First-principles data

PET-MAD-S 1.6+D3(BJ) (machine-learned potential) gives Cs2LiBiBr6 (No. 225) a volume per atom of 34.0 Å³/atom. PBEsol+SOC predicts that RuNi5Sn2 (I4/mmm) has a magnetic moment per atom of 0.17 μ_B/atom. DFT-HSE06 gives ordered Cs0.5Rb0.5LiSe (No. 99) a heat of formation of -1.29 eV atom⁻¹. DFT-r2SCAN gives WCu4Al3 (No. 123) a cell length a of 2.784 Å, a cell parameter along the c axis of 13.42 Å, a theoretical density of 8.286 g/cc and an average distance from each atom to its closest neighbor of 2.557 Å. DFT-PBEsol predicts that ordered Ta0.75Nb0.25W0.5Mo0.5 (No. 25) has a lowest zone-center optical phonon frequency (negative if imaginary) of 110.8 cm^-1, an electron-phonon mass enhancement parameter λ of 0.250 and an electron mean free path at 300 K of 16.60 nm. DFT (LDA) predicts that YScSb2O8 (I-4m2) has a volume per atom of 13.4 Å³/atom. DFT-HSE06 gives W2CSi (No. 26) (on the lattice of Ti2CSi) an average DOS within approximately ±0.2 eV of the Fermi level of 0.365 states/eV per atom. DFT-r2SCAN gives Zr2AuAg (No. 25) (on the lattice of Zr2AuZn) an average distance from each atom to its closest neighbor of 2.901 Å and an average distance from the Ag site to its 12 nearest neighbors of 2.994 Å. r2SCAN+SOC predicts that AgCu2SbTe4 (No. 121) (at 2 GPa) has an average DOS within approximately ±0.2 eV of the Fermi level of 0.149 states/eV per atom. DFT-r2SCAN gives Cd2Hg5Te7 (No. 160) a lowest zone-center optical phonon frequency (negative if imaginary) of 13.35 cm^-1, a directionally averaged lattice thermal conductivity κ_L at 300 K of 1.060 W/(m K), a κ_L perpendicular to c at 300 K of 1.081 W/(m K), a κ_L,c(300 K) of 1.018 W/(m K) and an orientation-averaged phonon thermal conductivity at 300 K for isotopically pure material of 1.064 W/(m K). DFT-HSE06 gives Sr2STe (P4/mmm) (on the lattice of Ba2STe) an average distance from each atom to its closest neighbor of 3.379 Å and an average distance from the Sr site to its 6 nearest neighbors of 3.380 Å. DFT-r2SCAN gives BeZn2SeTe2 (No. 156) an orientationally averaged effective hole mass (harmonic average) of 0.279 m₀.